1. Au1 Ca4 Cu3 (Pmm2): DFT (PBEsol) DOS within ~0.2 eV of E_F 0.556 states/eV per atom
2. Zr2W3Cr (R-3m): LAK DOS within ~0.2 eV of E_F 0.433 states/eV per atom
3. Cu1 V2 (Fmmm), ε_biax = +1.6% in the (001) plane: DFT (r2SCAN) DOS within ~0.2 eV of E_F 0.816 states/eV per atom, mean Fermi speed 3.469 10⁵ m/s, strain energy per atom 4.684 meV/atom, half-trace of the in-plane stress tensor (compression negative) 3.967 GPa
4. Co1 Mn1 Nb1 Pt1 (Pmmm): DFT (PBEsol) DOS within ~0.2 eV of E_F 0.827 states/eV per atom, mean Fermi speed 3.543 10⁵ m/s, spin polarization near the Fermi level 3.27 %, max. atomic spin moment m_s 1.922 μB, magnetocrystalline anisotropy energy per unit volume (positive values favor an easy axis) -1.384 MJ/m³, atomic orbital magnetic moment (most magnetic element) 0.025 μB